## V$_3$NbMn$_2$O$_{12}$ (space group P1, no. 1)
r2SCAN+U results
enthalpy of formation: -2.45 eV per atom

## Pd$_3$La$_4$Si (space group Pmm2, no. 25)
r2SCAN meta-GGA results
density of electronic states at ε$_F$: 0.72 per eV per atom